First-principles data

Crystal; Symmetry; System; Theory; Remark; Result
Al5N3PAs; Imm2, #44; -0.5% biaxial strain in the (010) plane; OFR2; -; N(E) within ~0.2 eV of E_F 0.031 states/eV per atom
Nb3Ru4Sn; R-3m, #166; -; GGA-PBEsol; -; softest optical mode frequency at q = 0 (negative if unstable) 24.77 cm^-1
YAu3O6; P-1, #2; on the lattice of ScAu3O6; HSE; -; theoretical band gap 2.7 eV
Ag8Sn; I4/mmm, #139; -; r²SCAN; -; E_form 0.0 eV atom⁻¹
IrNi2Si4; R-3m, #166; -; GGA-PBEsol; -; "single-crystal elastic constant C33 380.7 GPa; single-crystal elastic constant C44 101.6 GPa; Poisson's ratio (Hill) 0.328; isotropic aggregate V_P 6.040 km s⁻¹; polycrystalline transverse sound velocity 3.057 km s⁻¹; Debye temperature Θ_D from the average sound velocity 429.5 K"
O1-nickel(IV) oxide; P-3m1, #164; +3.38% shear strain between [11-20] and [1-100]; PBEsol+DMFT; -; "maximum long-time d-shell magnetic moment in the paramagnetic phase 0.000 μ_B; max. d-shell μ_inst 1.191 μ_B"
Mg3CuTi4N8; P1, #1; -; vdW-DF2; -; theoretical band gap 0.0 eV
HfMoSn2S8; C2/m; -; r²SCAN; -; E_form -0.8 eV atom⁻¹
SrCaNI; R3m, #160; -; r²SCAN; -; "polycrystalline transverse sound velocity 2.634 km s⁻¹; Debye temperature Θ_D from the average sound velocity 297.8 K"
CaMg5As4; P-3m1, #164; -; DFT-LDA; -; m_h* (harmonic average over directions) 0.206 mₑ
BaSrRu2Rh4In8; P2/m, #10; -; GGA-PBEsol; -; average volume per atom 21 A^3/atom
Rh2Pd7; Fmmm, #69; -; GGA-PBEsol; -; "mass density 12.22 g/cm3; mean NN distance 2.689 Å; unit-cell parameter a 3.853 Å; length of lattice vector b 11.58 Å; lattice parameter c 11.59 Å; mean distance between the palladium site and the 12 closest atoms 2.732 Å"
RbZnCoH6; P312; -; GGA-PBEsol; without LO-TO splitting; highest-frequency Γ mode without LO–TO splitting 1898 cm^-1
Mn4Fe3Al; Immm, #71; -; MACE-MPA-0 (machine-learned potential); -; E_form -0.1 eV atom⁻¹
Ti3Co3GeSi2; P-6, #174; -; PET-OMat-S (machine-learned potential); -; average volume per atom 13 A^3/atom
V6AlSn; P3; -; r²SCAN; -; "mass density 6.503 g/cm3; mean NN distance 2.476 Å; unit-cell parameter a 6.902 Å; lattice parameter c 8.381 Å"
CaTiH4; R-3m; -; HSE; -; average volume per atom 9 A^3/atom
Ti5Ru3; P4/mmm; -; GGA-PBEsol; -; "single-crystal elastic constant C33 311.9 GPa; single-crystal elastic constant C44 88.05 GPa; Poisson's ratio (Hill) 0.283; isotropic aggregate V_P 6.453 km s⁻¹; polycrystalline transverse sound velocity 3.547 km s⁻¹; Debye temperature Θ_D from the average sound velocity 481.7 K"
NbRuIr2; P4/mmm, #123; -; MACE-MPA-0 (machine-learned potential); -; E_form -0.5 eV atom⁻¹
MgCo2B2; I4/mmm, #139; -; HSE12s; -; theoretical band gap 0.0 eV
CuGeF6; P-31c; -; PBEsol+DMFT; -; "maximum long-time d-shell magnetic moment in the paramagnetic phase 0.962 μ_B; max. d-shell μ_inst 0.982 μ_B"
Sr2Mn4Si3Ge; Amm2; at 2 GPa; BEEF-vdW; -; "N(E) within ~0.2 eV of E_F 0.564 states/eV per atom; spin polarisation near the Fermi level -30.67 %; maximum site-projected spin moment 2.073 μ_B"
Au6Sn5; C2/c, #15; +1.5% biaxial strain in the (001) plane; r²SCAN; -; average volume per atom 23 A^3/atom
ErOCl; P4/nmm, #129; -; HSE; -; total magnetic moment per atom 1.0 μ_B/atom
Lu2SeO5; Aem2; -; r²SCANh; -; theoretical minimum direct energy gap 4.241 eV
Zn2SnSe4; I-42m, #121; -; ωB97X; -; average volume per atom 26 A^3/atom
RbMgIrCl6; P312, #149; -; SCAN+rVV10; -; average volume per atom 27 A^3/atom
Mn8Sn; I4/mmm, #139; +2% uniaxial strain along [001]; GGA-PBEsol; -; "N(E) within ~0.2 eV of E_F 1.176 states/eV per atom; energy difference ΔE with respect to the unstrained lattice 2.764 meV atom⁻¹; σ_uniaxial (tensile > 0) 3.907 GPa"
MgLuNi4; F-43m; -; HSE; doubtful: it includes the strain energy of another functional's geometry; E_form -0.3 eV atom⁻¹
L10 VIr; -; -; DFT-LDA; -; "N(E) within ~0.2 eV of E_F 1.093 states/eV per atom; mean carrier speed at the Fermi energy 4.490 10⁵ m/s"
AuAsS4; C2/c, #15; -; HSE; -; E_form 0.1 eV atom⁻¹
ordered SnSe0.5Te0.5; -; free-standing 2D crystal, +2% biaxial strain in its plane; r²SCAN; -; "m_h* (harmonic average over directions) 0.343 mₑ; energy difference ΔE with respect to the unstrained lattice 5.177 meV atom⁻¹; mean in-plane 2D stress (positive = tensile) 0.780 N/m"